{"formula": "tetragonal Sn3AgMg4Ba2", "sg": "No. 115", "xc": "r2SCAN", "formation energy from the elements [eV atom⁻¹]": -0.5}
{"formula": "orthorhombic In3Zn2La2", "sg": "No. 63", "xc": "r2SCAN", "width of the hyperbolic frequency range [eV]": 0.00, "mean imaginary dielectric constant ε₂ due to interband transitions at wavelengths of 800 to 2500 nm": 33}
{"formula": "Tb7FeI12", "sg": "R-3", "xc": "r2SCAN+rVV10", "bulk modulus B [GPa]": 22}
{"formula": "monoclinic PuEr2Cs2S6", "sg": "No. 12", "xc": "r2SCAN+rVV10", "M_tot (excl. 4f) [μB per formula unit]": 0.00}